Calculated properties

Compound, System, Method, Bond length averaged over the stretching bonds [angstrom]
α-cristobalite SiO2(101) slab bearing 4.9 single silanols (≡Si-OH) per square nanometer of surface, "band of the O-H stretch of weakly hydrogen-bonded OH bonded to Si (the higher in wavenumber of 2 such; 2 modes per cell) at the reacting site before the step O-H* + Ru(EtCp)(dmpd) → O-Ru(dmpd)* + EtCpH (dmpd = 2,4-dimethylpentadienyl), 1.6 nm² supercell", PBEsol, 0.979